* beta-SnS in Cmcm: HSE06+D3 net magnetic moment 0.00 μB/atom